Formula	Symmetry	Case	Method	Remark	top zone-centre optical mode [cm^-1]
rhombohedral CdSe4Zn3	R3m, #160	(11-20)-plane biaxial strain: +1.2%	DFT (r2SCAN)	without LO-TO splitting	231